compound & system & theory & remark & ΔE$_{rem}$ (minimum over sites found, any ligands supplied by the surface) [eV] \\
\hline
fluorinated α-Al$_2$O$_3$(0001) (15.3 bridging F/nm²) after adsorption of 1.5 HF/nm² & removal of one surface atom as AlF3(g), 1.37 nm² surface cell & rev-vdW-DF2//r2SCAN+rVV10 & not checked against measurements; a rebuilt layer, which a real surface needn't reach; an upper bound & 2.69 \\
W(110) slab, initially bare, with F surface coverage of 7.1 atoms per square nanometre & removal of one surface atom as W(g), 0.85 nm² surface cell & r2SCAN+rVV10 & not checked against measurements; an upper bound & 8.56 \\
TiN(111), with a full layer of O in the places of the next N, after adsorbing 19.4 F per nm² & removal of one surface atom as TiF4(g), 0.93 nm² surface cell & RPBE//r2SCAN+rVV10 & not checked against measurements; a rebuilt layer, which a real surface needn't reach; an upper bound & -0.01 \\
(100)-(2×1) Si$_{0.5}$Ge$_{0.5}$ with a single H on each dimer atom, having adsorbed 2.4 HF per nm² & removal of one surface atom as SiF3(g), 1.23 nm² surface cell & HSE06//r2SCAN+rVV10 & not checked against measurements; a rebuilt layer, which a real surface needn't reach; an upper bound; one random arrangement of the alloy & 2.92 \\